An O atom (bonded to 3 In at 2.08 to 2.20 Å) (the higher in coupling of 2 such) in amorphous In$_{2}$O$_{3}$ (pristine, quenched model 1) was studied in LAK on r2SCAN geometries (remark: such values missed their lab check; a learned potential made the glass), where its ¹⁷O NMR quadrupolar coupling parameter C_Q equals 3.19 MHz.
Within DFT (r2SCAN), an O atom (bonded to 2 In and 2 Zn at 2.03 to 2.15 Å) in amorphous mixed oxide of indium, gallium and zinc in the atomic proportions 4:2:3 (pristine, quenched model 6) (remark: such values missed their lab check; a learned potential made the glass) is found to have a ¹⁷O NMR quadrupolar coupling parameter C_Q of 2.97 MHz and a quadrupolar asymmetry parameter η$_{Q}$ of 0.19.
An O atom (bonded to 3 Ga at 1.85 to 1.91 Å) in amorphous InGaZnO$_{4}$ (pristine, quenched model 1) was studied in HSE06 on r2SCAN geometries (remark: such values missed their lab check; a learned potential made the glass), where its ¹⁷O NMR quadrupolar coupling parameter C_Q equals 5.57 MHz.
An O atom (bonded to 3 Ga at 1.86 to 1.89 Å) in amorphous mixed oxide of indium, gallium and zinc in the atomic proportions 1:2:1 (pristine, quenched model 4) was studied in HSE06 on r2SCAN geometries (remark: such values missed their lab check; a learned potential made the glass), where its ¹⁷O NMR quadrupolar coupling parameter C_Q equals 6.22 MHz.
An O atom (neighbours Zn at 1.99 Å (which has 4 O), Zn at 2.07 Å (5 O), In at 2.13 Å (4 O), In at 2.16 Å (4 O); 2.43 Å from the defect) at an O vacancy (charge 0; the missing O was bonded to 4 In; nearest metals In at 2.0 Å, In at 2.0 Å, In at 2.5 Å, In at 3.0 Å and Zn at 3.4 Å) in amorphous mixed oxide of indium, gallium and zinc in the atomic proportions 10:1:1 was studied in LAK on r2SCAN geometries (remark: such values missed their lab check; a learned potential made the glass; it may ionize in a larger cell), where its ¹⁷O NMR quadrupolar coupling parameter C_Q equals 1.46 MHz and its quadrupolar asymmetry parameter η$_{Q}$ equals 0.39.
Within LAK on r2SCAN geometries, an O atom (of a hydroxyl; neighbours Zn at 2.07 Å (which has 4 O), In at 2.22 Å (5 O); H at 0.998 Å; 1.0 Å from the defect) at interstitial H (charge +1; as a hydroxyl; nearest metals Zn at 2.5 Å, In at 2.6 Å, Ga at 2.7 Å, In at 2.8 Å and Zn at 2.9 Å) in amorphous mixed oxide of indium, gallium and zinc in the atomic proportions 1:1:4 (remark: such values missed their lab check; a learned potential made the glass) is found to have a ¹⁷O NMR quadrupolar coupling parameter C_Q of 3.75 MHz and a quadrupolar asymmetry parameter η$_{Q}$ of 0.85.
An O atom (bonded to 2 In and 1 Ga; 3.10 Å from the defect) at interstitial H (charge +1; as a hydroxyl; nearest metals Ga at 2.5 Å, In at 2.7 Å, Ga at 2.9 Å, Ga at 3.2 Å and In at 3.2 Å) in amorphous InGaO_x (In/Ga = 3/1) was studied in HSE06 on r2SCAN geometries (remark: such values missed their lab check; a learned potential made the glass), where its ¹⁷O NMR quadrupolar coupling parameter C_Q equals 5.57 MHz.
Within LAK on r2SCAN geometries, an O atom (bonded to 2 In and 1 Ga; 1.76 Å from the defect) at interstitial H (charge -1; as a hydroxyl; nearest metals In at 2.6 Å, In at 2.7 Å, In at 2.9 Å, In at 2.9 Å and Ga at 3.2 Å) in amorphous mixed oxide of indium, gallium and zinc in the atomic proportions 3:2:1 (remark: such values missed their lab check; a learned potential made the glass; it may ionize in a larger cell; metals trap two of the electrons, and in HSE06 such forms are almost never as stable as charge +1) is found to have a ¹⁷O NMR quadrupolar coupling parameter C_Q of 4.59 MHz.